{"formula": "MoGeSi", "sg": "P4/nmm", "xc": "PBEsol", "density of states within about 0.2 eV of the Fermi level [states/eV per atom]": 0.132}
{"formula": "CoPt2Cu2", "sg": "R3m", "xc": "PBEsol", "density of states within about 0.2 eV of the Fermi level [states/eV per atom]": 0.774, "spin polarisation near the Fermi level [%]": -53.35, "shear modulus (Hill average) [GPa]": 90.24, "Young's modulus (Hill average) [GPa]": 238.8, "elastic constant C11 [GPa]": 394.7, "elastic constant C12 [GPa]": 158.9}
{"formula": "Mg5In6Al (001)", "sg": "Immm", "case": "20.4 Å thick layer", "xc": "PBEsol", "density of states within about 0.2 eV of the Fermi level [states/eV per atom]": 0.421}
{"formula": "ZrPd2In (110)", "sg": "P4/mmm", "case": "9.6 Å thick layer", "xc": "HSE06", "density of states within about 0.2 eV of the Fermi level [states/eV per atom]": 0.443}
{"formula": "MgTi2C", "sg": "R3m", "case": "(11-20) surface, 6.1 Å film", "xc": "r2SCAN", "density of states within about 0.2 eV of the Fermi level [states/eV per atom]": 0.766}
{"formula": "Fe3AlSi2", "sg": "P4/mmm", "case": "(110) surface, 7.8 Å film", "xc": "PBEsol", "density of states within about 0.2 eV of the Fermi level [states/eV per atom]": 0.877, "spin polarisation near the Fermi level [%]": -43.48, "largest spin moment on one atom [μB]": 0.936}
{"formula": "AuAg4", "case": "film, in (001) orientation,, ≈10-Å-thick layer, film plane {100} in the underlying cubic frame, outermost Ag exchanged for Li", "xc": "HSE12+SOC", "density of states within about 0.2 eV of the Fermi level [states/eV per atom]": 0.290}
{"formula": "MgAg2Cu", "sg": "I-4m2", "case": "(100) surface, 5.9 Å film", "xc": "PBEsol", "density of states within about 0.2 eV of the Fermi level [states/eV per atom]": 0.376}